Computed values

At the r2SCAN level, Sn2GeO6 (space group Pbcn, orthorhombic) shows a shear modulus of elasticity of 103 GPa and an elastic modulus of 268 GPa. At the r2SCAN+rVV10 level, Pb2PtHfSn2O12 (space group P2/c) shows a mean atomic volume of 12.3 Å³ per atom. At the HSE06 level, Na2BaCuGaSi3 (space group Pmn21, orthorhombic) shows a calculated band gap of 0.77 eV. According to PBEsol, NbZnAlGe (space group I-4m2, tetragonal) has a ρ_calc of 6.97 g/cm³, an energy relative to competing phases of 66 meV atom⁻¹ and a density of states at the Fermi level of 0.42 per eV per atom.